Computed values

[r²SCAN with HSE06 band edges] diamond(110)/Hf₂Ga interface (remark: this method failed its lab check): Φ_Bn = 4.21 eV, Φ_Bp = 1.09 eV
[r²SCAN with HSE06 band edges] Ga₂AsSb(001)/ZrRh₃ interface (remark: this method failed its lab check): Φ_Bn = 0.14 eV, Φ_Bp = 0.28 eV
[r²SCAN with HSE06 band edges] indium phosphide (100)/lanthanum disilicide interface (remark: this method failed a lab check: a barrier's change between two contacts on one III–V crystal; this method failed a lab check: a barrier's change between two nitrides or other such compounds on Si or Ge): Φ_Bn = 0.32 eV, Φ_Bp = 1.02 eV
[r²SCAN with HSE06 band edges] silicon(111)/Sc₅Si₃ interface, with interfacial Al (remark: this method failed its lab check): Φ_Bn = 0.15 eV, Φ_Bp = 0.97 eV
[r²SCAN+rVV10 with HSE06 band edges] cubic vanadium dihydride (111)/rhombohedral yttrium oxyfluoride (0001) stack (remark: this method failed a lab check: a barrier's change between two metals on one substrate): Φ_Bn = 3.52 eV, Φ_Bp = 3.14 eV
[r²SCAN+rVV10 with HSE06 band edges] cubic protactinium nitride (100)/monoclinic zinc diarsenide (100) stack (remark: this method failed a lab check: a barrier's change between two metals on one substrate): Φ_Bn = 0.07 eV, Φ_Bp = 0.81 eV
[r²SCAN+rVV10 with HSE06 band edges] PdBi₂/ML α-In₂Se₃ (octahedral indium down) contact (remark: this method failed a lab check: a barrier's change between two contacts, against spectra): Φ_Bn = -0.474 eV, Φ_Bp = 2.012 eV
[r²SCAN with HSE06 band edges] indium phosphide (110)/YSn₃ interface (remark: this method failed its lab check): Φ_Bn = 0.30 eV, Φ_Bp = 1.04 eV
[r²SCAN with HSE06 band edges] 6H-SiC(0001)/NiZn interface (remark: this method failed its lab check): Φ_Bn = 1.16 eV, Φ_Bp = 1.75 eV
[r²SCAN+rVV10 with HSE06 band edges] nickel disilicide (111)/ML WSi₂N₄ contact (remark: this method failed a lab check: a barrier's change between two contacts, against spectra): Φ_Bn = 1.494 eV, Φ_Bp = 1.20 eV
[r²SCAN with HSE06 band edges] Co on 3C-SiC(001) (remark: this method failed its lab check): Φ_Bn = 0.45 eV, Φ_Bp = 1.77 eV; vs observed: Co on SiC (3C): Schottky barrier for electrons 0.69 eV (film, (100) face, grown on Si, XPS)
[r²SCAN+rVV10 with HSE06 band edges] cubic ScRh₃(111)/monoclinic zinc metasilicate (100) stack (remark: this method failed a lab check: a barrier's change between two metals on one substrate): Φ_Bn = 1.18 eV, Φ_Bp = 4.37 eV